First-principles data

We ran PET-OMAD-S (machine-learned potential) on the (110) surface of La4Ag3Cu [P4/mmm] (13.1 Å film) and found that its specific surface energy is 0.71 J m-2. We ran SCAN on the (11-20) surface of InGaAlAs3 [P3m1] (10.3 Å film) (remark: doubtful: it includes the strain energy of another functional's geometry) and found that its specific surface energy is 0.66 J m-2. When BiInMg(1 1 0) surface [F-43m, #216] (thickness t = 7.4 Å) is calculated with HSEsol (remark: doubtful: it includes the strain energy of another functional's geometry), the specific surface energy is 0.57 J m-2. When the (11-20) surface of Na2ScO6I [R-3] (8.2 Å film) is calculated with LDA (remark: doubtful: it includes the strain energy of another functional's geometry), the specific surface energy is 1.57 J m-2. We ran LDA on Sn2Pb5Se7(0 1 0) surface [C2/m, #12] (thickness t = 13.4 Å) (remark: doubtful: it includes the strain energy of another functional's geometry) and found that its specific surface energy is 0.40 J m-2. When Mo4V(0 1 0) surface [C2/m, #12] (thickness t = 4.4 Å) is calculated with rMS-RPBEl (remark: doubtful: it includes the strain energy of another functional's geometry), the specific surface energy is 2.95 J m-2. When Zn6Zr5Y(0 0 1) surface [Immm, #71] (thickness t = 7.1 Å) is calculated with r²SCAN, the specific surface energy is 1.80 J m-2. When ordered PbSe0.5Te0.5(1 0 0) surface [Pmn21, #31] (thickness t = 6.8 Å) is calculated with TM (remark: doubtful: it includes the strain energy of another functional's geometry), the specific surface energy is 0.48 J m-2. When RuMnCrSb(1 1 0) surface [F-43m, #216] (thickness t = 8.6 Å) is calculated with PET-OMat-S (machine-learned potential), the specific surface energy is 1.21 J m-2. When Nb2ScSi2(1 0 0) surface [P4/mbm, #127] (thickness t = 13.7 Å) is calculated with SevenNet-l3i5 (machine-learned potential), the specific surface energy is 1.98 J m-2. We ran rMS-RPBEl on ZnPtSrBa(11-20) surface [R3m, #160] (thickness t = 4.4 Å) (remark: doubtful: it includes the strain energy of another functional's geometry) and found that its specific surface energy is 0.45 J m-2. When InLa2Ge(1 1 0) surface [Amm2, #38] (thickness t = 9.4 Å) is calculated with HSE06 (remark: doubtful: it includes the strain energy of another functional's geometry), the specific surface energy is 0.83 J m-2. When the (010) surface of Mg8Au3Sn2 [Cmmm] (20.5 Å film) is calculated with PBEsol, the specific surface energy is 0.86 J m-2. We ran r²SCAN on VTi2Si3(0 1 0) surface [Amm2, #38] (thickness t = 5.6 Å) and found that its specific surface energy is 2.17 J m-2. We ran r²SCAN+D4 on the (10-10) surface of Cu5Al [P-62m] (15.3 Å film) and found that its specific surface energy is 2.16 J m-2. We ran PBEsol on Sc5As4Se(0 1 0) surface [Immm, #71] (thickness t = 5.4 Å) and found that its specific surface energy is 0.75 J m-2. We ran PBEsol on ScSe(11-20) surface [P-6m2, #187] (thickness t = 9.0 Å) and found that its specific surface energy is 0.99 J m-2. We ran AM05 on AuPt3(1 1 0) surface [Pmmm, #47] (thickness t = 4.6 Å) (remark: doubtful: it includes the strain energy of another functional's geometry) and found that its specific surface energy is 1.91 J m-2. When Co3Mo2Si4(0 1 0) surface [Imm2, #44] (thickness t = 5.8 Å) is calculated with SevenNet-l3i5 (machine-learned potential), the specific surface energy is 2.19 J m-2. We ran r²SCAN on NaO2Br(0 1 0) surface [P21/c, #14] (thickness t = 5.7 Å) and found that its specific surface energy is 0.20 J m-2. We ran PBEsol on CuZr4Sc(1 0 1) surface [P4/mmm, #123] (thickness t = 12.3 Å) and found that its specific surface energy is 1.84 J m-2. When GaB2As2Sb(1 0 0) surface [Imm2, #44] (thickness t = 7.1 Å) is calculated with PBEsol, the specific surface energy is 0.79 J m-2. When ZnCdMgTe3(0 1 0) surface [Cm, #8] (thickness t = 6.7 Å) is calculated with PET-OMat-S (machine-learned potential), the specific surface energy is 0.26 J m-2. We ran HSE06 on NiNaO2(0 1 0) surface [P21/c, #14] (thickness t = 7.5 Å) (remark: doubtful: it includes the strain energy of another functional's geometry) and found that its specific surface energy is 1.27 J m-2.